Simulation summary

NaScB2O5 in #14 by DFT (r2SCAN) → net magnetic moment μ 0.0 μ_B/atom
CsSrRh4Ge4 in #123 by DFT (r2SCAN) → net magnetic moment μ 0.0 μ_B/atom
CsAuF6 in #148 by DFT (r2SCAN) → net magnetic moment μ 0.0 μ_B/atom
Th2Si3Te in #40 by r2SCAN+rVV10 → net magnetic moment μ 0.0 μ_B/atom
YIr4B4 in #86 by DFT (r2SCAN) → net magnetic moment μ 0.0 μ_B/atom
Ba2BiInO6 in #148 by hybrid DFT (HSE06) → net magnetic moment μ 0.0 μ_B/atom
AcCoO3 in #221 by r2SCAN+U → net magnetic moment μ 0.4 μ_B/atom
BiTe2 in #12 by r2SCAN+rVV10 → net magnetic moment μ 0.0 μ_B/atom
CaRhF6 in #148 by DFT (r2SCAN) (remark: the magnetic order is undecided) → net magnetic moment μ 0.1 μ_B/atom
SrCaHg2O4 in #166 by DFT (LDA) → net magnetic moment μ 0.0 μ_B/atom
4H-SiC in #186 by DFT (r2SCAN) → net magnetic moment μ 0.0 μ_B/atom
CuGa in #164 by DFT (r2SCAN) → net magnetic moment μ 0.0 μ_B/atom
GdNi4As2 in P42/mnm by DFT (r2SCAN) → net magnetic moment μ 0.0 μ_B/atom
Mg3Ni2Rh2Sn5 in #160 by DFT (r2SCAN) → net magnetic moment μ 0.0 μ_B/atom
SmNiPdP2 in I-4m2 by DFT (r2SCAN) (remark: 4f moments left out) → net magnetic moment μ 0.0 μ_B/atom
Li2PtSi3 in #194 by DFT (r2SCAN) → net magnetic moment μ 0.0 μ_B/atom